Simulation summary

formula	case	method	remark	stable charge across the gap of amorphous HfO2 [e]
a regular O atom (as a self-trapping site) near the interface of amorphous HfO2 on amorphous SiO2	0.3 Å into the amorphous HfO2 from interface 1, at a site bonded to 1 Hf + 1 Si	HISS	one site in one model; shallow levels aren't counted	0.00